{"formula": "amorphous 3:1:1 indium-gallium-zinc oxide", "case": "O atom (of a hydroxyl; neighbours Zn at 1.99 Å (which has 4 O), In at 2.13 Å (5 O), Zn at 2.41 Å (5 O); H at 1.000 Å; 1.0 Å from the defect) at interstitial H (charge +1; as a hydroxyl; nearest metals Zn at 2.4 Å, Zn at 2.4 Å, In at 2.6 Å, Zn at 2.8 Å and Zn at 2.9 Å), broadening width 1 eV, energies corrected to reproduce the experimental peak in ZnO", "xc": "LAK with a full core hole on r2SCAN geometries", "remark": "not checked against measurements; a learned potential made the glass", "peak cross-section of the O K-edge absorption (1st of 3 peaks) [Mb]": 0.74, "peak cross-section of the O K-edge absorption (2nd of 3 peaks) [Mb]": 1.25, "peak cross-section of the O K-edge absorption (3rd of 3 peaks) [Mb]": 1.03}
{"formula": "amorphous 2:2:1 indium-gallium-zinc oxide", "case": "O atom (neighbours Ga at 1.84 Å (which has 4 O), Ga at 1.90 Å (5 O), In at 2.34 Å (6 O)), quenched sample no. 1, free of defects, convolved with a 1 eV broadening function, energies calibrated on the observed peak of ZnO", "xc": "r2SCAN with half a core hole", "remark": "not checked against measurements; a learned potential made the glass", "peak cross-section of the O K-edge absorption (1st of 2 peaks) [Mb]": 1.03, "peak cross-section of the O K-edge absorption (2nd of 2 peaks) [Mb]": 1.20}
{"formula": "amorphous In-Ga-O with In:Ga = 3:1", "case": "O atom (of a hydroxyl; neighbours In at 2.18 Å (which has 5 O), In at 2.25 Å (5 O), In at 2.29 Å (6 O); H at 1.007 Å; 1.01 Å from the defect) at interstitial H (charge +1; as a hydroxyl; nearest metals In at 2.5 Å, In at 2.7 Å, In at 2.7 Å, Ga at 2.8 Å and Ga at 2.9 Å), broadening width 1 eV, energies corrected to reproduce the experimental peak in ZnO", "xc": "r2SCAN with a full core hole", "remark": "not checked against measurements; a learned potential made the glass; includes a lasting rearrangement of the glass", "peak cross-section of the O K-edge absorption (1st of 3 peaks) [Mb]": 0.73, "peak cross-section of the O K-edge absorption (2nd of 3 peaks) [Mb]": 1.26, "peak cross-section of the O K-edge absorption (3rd of 3 peaks) [Mb]": 0.96}
{"formula": "InGaZnO4 (amorphous)", "case": "O atom (neighbours Ga at 1.92 Å (which has 5 O), Zn at 1.97 Å (4 O), Zn at 2.06 Å (5 O), In at 2.18 Å (5 O)), quenched sample no. 8, free of defects, convolved with a 1 eV broadening function, energies calibrated on the observed peak of ZnO", "xc": "r2SCAN with half a core hole", "remark": "not checked against measurements; a learned potential made the glass", "peak cross-section of the O K-edge absorption (1st of 3 peaks) [Mb]": 1.32, "peak cross-section of the O K-edge absorption (2nd of 3 peaks) [Mb]": 0.74, "peak cross-section of the O K-edge absorption (3rd of 3 peaks) [Mb]": 0.52}
{"formula": "amorphous 4:1:1 indium-gallium-zinc oxide", "case": "O atom (neighbours Ga at 1.85 Å (which has 4 O), In at 2.16 Å (6 O), In at 2.16 Å (5 O); 2.09 Å from the defect) at an O vacancy (charge +2; the missing O was bonded to 2 In and 1 Ga; nearest metals In at 2.1 Å, In at 2.2 Å, Ga at 2.2 Å, In at 3.2 Å and In at 3.9 Å), broadening width 1 eV, energies corrected to reproduce the experimental peak in ZnO", "xc": "r2SCAN with a full core hole", "remark": "not checked against measurements; a learned potential made the glass", "peak cross-section of the O K-edge absorption (1st of 4 peaks) [Mb]": 1.41, "peak cross-section of the O K-edge absorption (2nd of 4 peaks) [Mb]": 0.65, "peak cross-section of the O K-edge absorption (3rd of 4 peaks) [Mb]": 0.65, "peak cross-section of the O K-edge absorption (4th of 4 peaks) [Mb]": 0.36}
{"formula": "amorphous 1:2:1 indium-gallium-zinc oxide", "case": "O atom (neighbours Ga at 1.84 Å (which has 4 O), Ga at 1.86 Å (4 O), Zn at 1.89 Å (4 O); 2.48 Å from the defect) at an O vacancy (charge +2; the missing O was bonded to 3 Ga; nearest metals Ga at 2.5 Å, Ga at 2.7 Å, Ga at 3.3 Å, Zn at 3.3 Å and Zn at 3.4 Å), broadening width 1 eV, energies corrected to reproduce the experimental peak in ZnO", "xc": "LAK with a full core hole on r2SCAN geometries", "remark": "not checked against measurements; a learned potential made the glass; includes a lasting rearrangement of the glass", "peak cross-section of the O K-edge absorption (1st of 3 peaks) [Mb]": 1.16, "peak cross-section of the O K-edge absorption (2nd of 3 peaks) [Mb]": 0.72, "peak cross-section of the O K-edge absorption (3rd of 3 peaks) [Mb]": 0.41}
{"formula": "amorphous 2:1:2 indium-gallium-zinc oxide", "case": "O atom (neighbours Ga at 1.84 Å (which has 4 O), Ga at 1.90 Å (5 O), Zn at 1.96 Å (5 O)), quenched sample no. 3, free of defects, convolved with a 1 eV broadening function, energies calibrated on the observed peak of ZnO", "xc": "LAK with a full core hole on r2SCAN geometries", "remark": "not checked against measurements; a learned potential made the glass", "peak cross-section of the O K-edge absorption (1st of 4 peaks) [Mb]": 1.35, "peak cross-section of the O K-edge absorption (2nd of 4 peaks) [Mb]": 0.91, "peak cross-section of the O K-edge absorption (3rd of 4 peaks) [Mb]": 0.52, "peak cross-section of the O K-edge absorption (4th of 4 peaks) [Mb]": 0.45}
{"formula": "amorphous In-Zn-O with In:Zn = 1:1", "case": "O atom (neighbours Zn at 2.07 Å (which has 5 O), Zn at 2.09 Å (4 O), In at 2.12 Å (6 O), In at 2.18 Å (6 O)), quenched sample no. 4, free of defects, convolved with a 1 eV broadening function, energies calibrated on the observed peak of ZnO", "xc": "r2SCAN with a full core hole", "remark": "not checked against measurements; a learned potential made the glass", "peak cross-section of the O K-edge absorption (1st of 4 peaks) [Mb]": 0.99, "peak cross-section of the O K-edge absorption (2nd of 4 peaks) [Mb]": 0.99, "peak cross-section of the O K-edge absorption (3rd of 4 peaks) [Mb]": 0.61, "peak cross-section of the O K-edge absorption (4th of 4 peaks) [Mb]": 0.53}
{"formula": "amorphous In-Ga-Zn oxide (In:Ga:Zn = 3:1:2)", "case": "O atom (neighbours Zn at 1.83 Å (which has 3 O), In at 2.09 Å (5 O), In at 2.11 Å (6 O); 2.98 Å from the defect) at an O vacancy (charge +2; the missing O was bonded to 2 In and 2 Zn; nearest metals Zn at 1.9 Å, In at 2.2 Å, In at 2.3 Å, Zn at 2.5 Å and In at 3.6 Å), 1 eV broadening, energy scale calibrated to ZnO's measured peak", "xc": "LAK with a full core hole on r2SCAN geometries", "remark": "not checked against measurements; a learned potential made the glass", "peak cross-section of the O K-edge absorption (1st of 5 peaks) [Mb]": 1.11, "peak cross-section of the O K-edge absorption (2nd of 5 peaks) [Mb]": 0.50, "peak cross-section of the O K-edge absorption (3rd of 5 peaks) [Mb]": 0.52, "peak cross-section of the O K-edge absorption (4th of 5 peaks) [Mb]": 0.45, "peak cross-section of the O K-edge absorption (5th of 5 peaks) [Mb]": 0.44}
{"formula": "amorphous 2:1:1 indium-gallium-zinc oxide", "case": "O atom (neighbours Ga at 1.92 Å (which has 5 O), In at 2.02 Å (5 O), In at 2.03 Å (6 O); 3.75 Å from the defect) at an O vacancy (charge 0; the missing O was bonded to 2 In, 1 Ga and 1 Zn; nearest metals Zn at 1.4 Å, In at 2.3 Å, In at 2.4 Å, Ga at 2.4 Å and Zn at 3.5 Å), broadening width 1 eV, energies corrected to reproduce the experimental peak in ZnO", "xc": "r2SCAN with a full core hole", "remark": "not checked against measurements; a learned potential made the glass; it may ionize in a larger cell", "peak cross-section of the O K-edge absorption (1st of 4 peaks) [Mb]": 0.82, "peak cross-section of the O K-edge absorption (2nd of 4 peaks) [Mb]": 0.81, "peak cross-section of the O K-edge absorption (3rd of 4 peaks) [Mb]": 0.45, "peak cross-section of the O K-edge absorption (4th of 4 peaks) [Mb]": 0.41}
{"formula": "amorphous In-Ga oxide (In:Ga = 1:1)", "case": "O atom (neighbours In at 2.14 Å (which has 5 O), In at 2.19 Å (6 O), In at 2.23 Å (6 O), In at 2.26 Å (6 O); 2.36 Å from the defect) at an O vacancy (charge +2; the missing O was bonded to 2 In and 1 Ga; nearest metals In at 2.1 Å, Ga at 2.5 Å, In at 2.6 Å, In at 3.2 Å and In at 3.3 Å), 1 eV broadening, energy scale calibrated to ZnO's measured peak", "xc": "r2SCAN with a full core hole", "remark": "not checked against measurements; a learned potential made the glass; includes a lasting rearrangement of the glass", "peak cross-section of the O K-edge absorption (1st of 3 peaks) [Mb]": 1.43, "peak cross-section of the O K-edge absorption (2nd of 3 peaks) [Mb]": 0.70, "peak cross-section of the O K-edge absorption (3rd of 3 peaks) [Mb]": 0.60}
{"formula": "amorphous Ga2O3", "case": "O atom (of a hydroxyl; neighbours Ga at 1.94 Å (which has 5 O), Ga at 1.97 Å (5 O); H at 0.968 Å; 0.97 Å from the defect) at interstitial H (charge +1; as a hydroxyl; nearest metals Ga at 2.4 Å, Ga at 2.5 Å, Ga at 3.0 Å, Ga at 3.3 Å and Ga at 3.4 Å), 1 eV broadening, energy scale calibrated to ZnO's measured peak", "xc": "r2SCAN with half a core hole", "remark": "not checked against measurements; a learned potential made the glass", "peak cross-section of the O K-edge absorption (1st of 2 peaks) [Mb]": 1.31, "peak cross-section of the O K-edge absorption (2nd of 2 peaks) [Mb]": 1.10}
{"formula": "amorphous 10:1:1 indium-gallium-zinc oxide", "case": "O atom (neighbours In at 2.08 Å (which has 4 O), Zn at 2.09 Å (5 O), In at 2.11 Å (5 O), In at 2.52 Å (6 O)), quenched sample no. 3, free of defects, convolved with a 1 eV broadening function, energies calibrated on the observed peak of ZnO", "xc": "r2SCAN with half a core hole", "remark": "not checked against measurements; a learned potential made the glass", "peak cross-section of the O K-edge absorption (1st of 4 peaks) [Mb]": 0.97, "peak cross-section of the O K-edge absorption (2nd of 4 peaks) [Mb]": 1.08, "peak cross-section of the O K-edge absorption (3rd of 4 peaks) [Mb]": 0.52, "peak cross-section of the O K-edge absorption (4th of 4 peaks) [Mb]": 0.45}
{"formula": "In2O3 (amorphous)", "case": "O atom (neighbours In at 2.08 Å (which has 5 O), In at 2.09 Å (6 O), In at 2.21 Å (5 O); 3.61 Å from the defect) at an O vacancy (charge 0; the missing O was bonded to 3 In; nearest metals In at 1.9 Å, In at 2.4 Å, In at 3.1 Å, In at 3.7 Å and In at 3.8 Å), broadening width 1 eV, energies corrected to reproduce the experimental peak in ZnO", "xc": "r2SCAN with half a core hole", "remark": "not checked against measurements; a learned potential made the glass; the structure isn't a minimum in HSE06; it may ionize in a larger cell; includes a lasting rearrangement of the glass", "peak cross-section of the O K-edge absorption (1st of 3 peaks) [Mb]": 1.21, "peak cross-section of the O K-edge absorption (2nd of 3 peaks) [Mb]": 0.78, "peak cross-section of the O K-edge absorption (3rd of 3 peaks) [Mb]": 0.78}
{"formula": "amorphous In-Zn-O with In:Zn = 1:3", "case": "O atom (neighbours Zn at 1.99 Å (which has 3 O), Zn at 2.02 Å (4 O), In at 2.13 Å (6 O), In at 2.30 Å (6 O)), quenched sample no. 4, free of defects, convolved with a 1 eV broadening function, energies calibrated on the observed peak of ZnO", "xc": "r2SCAN with half a core hole", "remark": "not checked against measurements; a learned potential made the glass", "peak cross-section of the O K-edge absorption (1st of 2 peaks) [Mb]": 1.26, "peak cross-section of the O K-edge absorption (2nd of 2 peaks) [Mb]": 0.99}
{"formula": "amorphous In-Ga-Zn oxide (In:Ga:Zn = 1:3:2)", "case": "O atom (neighbours Ga at 1.85 Å (which has 4 O), Ga at 1.86 Å (4 O), In at 2.30 Å (6 O); 2.38 Å from the defect) at an O vacancy (charge 0; the missing O was bonded to 1 In and 3 Ga; nearest metals Ga at 1.4 Å, Ga at 1.5 Å, Ga at 2.4 Å, In at 2.4 Å and Ga at 3.2 Å), 1 eV broadening, energy scale calibrated to ZnO's measured peak", "xc": "LAK with a full core hole on r2SCAN geometries", "remark": "not checked against measurements; a learned potential made the glass", "peak cross-section of the O K-edge absorption (1st of 4 peaks) [Mb]": 1.14, "peak cross-section of the O K-edge absorption (2nd of 4 peaks) [Mb]": 0.98, "peak cross-section of the O K-edge absorption (3rd of 4 peaks) [Mb]": 0.67, "peak cross-section of the O K-edge absorption (4th of 4 peaks) [Mb]": 0.37}
{"formula": "amorphous 5:1:3 indium-gallium-zinc oxide", "case": "O atom (of a hydroxyl; neighbours In at 2.18 Å (which has 6 O), Zn at 2.20 Å (6 O), In at 2.25 Å (6 O); H at 0.978 Å; 0.98 Å from the defect) at interstitial H (charge +1; as a hydroxyl; nearest metals In at 2.6 Å, Zn at 2.6 Å, In at 2.6 Å, In at 2.6 Å and In at 2.7 Å), broadening width 1 eV, energies corrected to reproduce the experimental peak in ZnO", "xc": "r2SCAN with a full core hole", "remark": "not checked against measurements; a learned potential made the glass", "peak cross-section of the O K-edge absorption (1st of 3 peaks) [Mb]": 1.30, "peak cross-section of the O K-edge absorption (2nd of 3 peaks) [Mb]": 0.86, "peak cross-section of the O K-edge absorption (3rd of 3 peaks) [Mb]": 0.40}